compound, space group, system, functional, surface formation energy [J/m2]
FeAlN2, P-4m2, (100) face, r2SCAN meta-GGA, 2.09